1. HfSe3 (P21/m), -3% biaxial strain in the (001) plane, other dimensions held: r2SCAN+D3(BJ) index of refraction at 193 nm 2.079, extinction coefficient κ (λ = 193 nm) 2.274